First-principles data

Within SevenNet-0 (machine-learned potential), Hf2Ti2N4SO [Amm2, #38] (remark: doubtful: the cell and its end members may not have kept one structure) is found to have an E_mix (ref. HfTiN2O and HfTiN2S, both I4mm) of 56.88 meV atom⁻¹.